DFT results

Task: estimate the r2SCAN+rVV10 result for SrSb2 (#12) (face: (0 0 1)).
Answer: γ_(001) for the most stable termination 0.38 J/m^2 and (001) work function for the energetically most favorable termination 3.83 eV

Q: What does r2SCAN+rVV10 give for Cd3ZnS4 (#215)?
A: The γ_(001) for the most stable termination is 0.753 J/m^2.